{"formula": "Al2AgAu2La", "sg": "#164", "xc": "GGA-PBEsol", "density of states within about 0.2 eV of the Fermi energy [states/eV per atom]": 0.510, "isotropic shear modulus μ (Hill approximation) [GPa]": 42.05, "polycrystalline Young's modulus (Hill) [GPa]": 110.6, "elastic modulus C11 [GPa]": 179.4, "elastic modulus C12 [GPa]": 85.52, "elastic modulus C13 [GPa]": 67.29}
{"formula": "SnZnPbTe3", "sg": "#44", "xc": "LDA", "volume per atom [Å³ per atom]": 28.2}
{"formula": "K5H4Cl", "sg": "#71", "case": "at the lattice parameters of Rb5H4Cl", "xc": "SOGGA", "static dielectric constant": 16.7}
{"formula": "GaTlLi2Te4", "sg": "#82", "xc": "r²SCAN0", "calculated bandgap [eV]": 2.40}
{"formula": "SnBaNa2O4", "sg": "#121", "xc": "r²SCAN+D3(BJ)", "static dielectric constant": 11.7}
{"formula": "As2SSe2", "sg": "#12", "xc": "rSCAN", "remark": "doubtful: it includes the strain energy of another functional's geometry", "heat of formation [eV per atom]": -0.11}
{"formula": "F", "sg": "P63/m", "case": "at 1 GPa", "xc": "HSE06+D3", "remark": "without LO-TO splitting", "highest phonon wavenumber at q = 0 (without LO–TO splitting) [cm^-1]": 1102}
{"formula": "Li2RbCsI4", "sg": "#44", "xc": "HSE06+BSE", "refractive index at 589 nm including excitonic effects": 1.977}
{"formula": "ZnNbSc2", "sg": "#123", "case": "under biaxial strain of -2.4% in the (100) plane", "xc": "r²SCAN", "density of states within about 0.2 eV of the Fermi energy [states/eV per atom]": 0.801, "average band velocity magnitude at E_F [10⁵ m/s]": 3.360, "E_strained − E_unstrained [meV/atom]": 12.86, "mean in-plane normal stress in the tension-positive convention [GPa]": -4.374}
{"formula": "ZnHgSeTe", "sg": "P3m1", "case": "+3% biaxial strain in the (001) plane", "xc": "B1WC", "calculated minimum vertical band gap [eV]": 0.245}
{"formula": "RuTa2", "sg": "#123", "xc": "r²SCAN", "bulk resistivity at room temperature [μΩ-cm]": 50.3}
{"formula": "ZrHfN2O", "sg": "#107", "case": "+1.5% [110] uniaxial strain, lateral dimensions fixed", "xc": "HSE", "calculated minimum vertical band gap [eV]": 2.852}
{"formula": "Ga2HgS2Se2", "sg": "#5", "case": "at 3 GPa", "xc": "GGA-PBEsol", "remark": "without LO-TO splitting", "highest phonon wavenumber at q = 0 (without LO–TO splitting) [cm^-1]": 359}
{"formula": "Ni5SbTe2", "sg": "#139", "xc": "r²SCAN", "density of states within about 0.2 eV of the Fermi energy [states/eV per atom]": 0.650}
{"formula": "ordered BeS0.5Se0.5", "sg": "#115", "case": "at 4.5 GPa", "xc": "r²SCAN", "lowest Γ-point phonon frequency excluding acoustic modes (imaginary reported as negative) [cm^-1]": 191.0}
{"formula": "ScPdAg", "sg": "I4mm", "xc": "PET-OMat-S (machine-learned potential)", "bulk modulus B_0 [GPa]": 98}